DFT results

beta-Li2TiO3 (#15)
functional: r²SCAN
average second-order on-site IFC of Li atoms: 55 N/m
average second-order on-site IFC of Ti atoms: 363 N/m
average second-order on-site IFC of O atoms: 205 N/m

Ca(ClO2)2 (#68), at 300 K
functional: r2SCAN+rVV10
median vg of heat-carrying phonons along the direction of lowest κ: 1.8 km/s
median heat-carrier lifetime in the least thermally conductive direction: 14 ps